Zr6FeBi2 [P-62m] by r2SCAN → ΔH$_f$ -0.34 eV/atom
Zr2MnZn [P4/mmm] by r2SCAN → principal EFG component V$_{zz}$ at the Zr site 2.67 ×10²¹ V/m², electric field gradient asymmetry η at the zirconium nucleus 0.84, absolute value of the nuclear quadrupole coupling constant of zirconium 11.4 MHz, position of the highest-frequency peak in the zirconium NQR spectrum 3.08 MHz, principal EFG component V$_{zz}$ at the Mn site 1.82 ×10²¹ V/m², electric field gradient asymmetry η at the manganese nucleus 0.00
Fe1 Hf2 Pt9 [#123] by r2SCAN → max. atomic-sphere spin moment m$_s$ 3.68 Bohr magnetons
Mg6Cu16Si7-type Hf$_6$Ni$_{16}$Ge$_7$ by r2SCAN → first-neighbor distance r(Ni–Ge) 2.35 Å, first-neighbor distance r(Hf–Ni) 2.77 Å